Simulation summary

## SrMgZnBi2 (space group P3m1)
HSE06+D3 results
calculated band gap: 0.22 eV